Within rev-vdW-DF2//r2SCAN+rVV10, the reaction O-H* + O-SiI3* → (O)2SiI2* + HI (later ligand exchange; following O-H* + SiI4 → O-SiI3* + HI; the grafted Si is bonded to one O of the surface) on amorphous SiO$_{2}$ with 4.1 OH/nm² (A = 1.45 nm² per surface cell) (remark: r2SCAN+rVV10 missed its lab check on barriers; one patch of a glass that a learned potential made) is found to have an activation barrier of 1.30 eV and a reverse barrier (from the adsorbed products) of 1.22 eV.